r2SCAN+rVV10 with HSE06 band edges run on Ag1 Ba1 Sc1 Se3 (P2₁/m), F_{Se}, 2e site, x = 0.54, y = 0.25, z = 0.36, in the growth limit that most favours the defect finished: E_form (E_F at midgap) = 1.57 eV
r2SCAN+rVV10 with HSE06 band edges run on Cd1 Mg1 Te2 (Pmc2₁), Cdᵢ, in the growth regime where the defect forms most readily (remark: further charges may be stable) finished: E_form (E_F at midgap) = 1.38 eV
r2SCAN with HSE06 band edges run on Cd2 Na14 O9 (P-3), Oᵢ, in the growth regime where the defect forms most readily finished: E_form (E_F at midgap) = 0.81 eV
r2SCAN with HSE06 band edges run on Ag2AlBS4 (I-4), Ag vacancy, site 2c at 0 0.5 0.25, in the growth that favours it most finished: E_form (E_F at midgap) = -0.18 eV